Simulation summary

## tetragonal ZnCo2Ge [P4/mmm], (110) face, slab thickness = 8.0 Å
DFT-PBEsol results
surface energy: 1.57 J/m2

## Pd2Au5Zn [Pbam], neutral Pd vacancy, 32-atom cell, from the pure elements
MACE-MPA-0 (machine-learned potential) results
defect formation energy: 0.95 eV

## hexagonal Rh6In3B2Sn2 [P-62m], neutral antisite In on the Sn sublattice (In_Sn), supercell size: 26 atoms, reference: pure elements
DFT (LDA) results
remark: doubtful: it includes the strain energy of another functional's geometry
defect formation energy: 0.42 eV

## tetragonal Tl2CuAgCl6 [I4/mmm]
optPBE-vdW results
remark: doubtful: it includes the strain energy of another functional's geometry
energy of formation: -0.90 eV/atom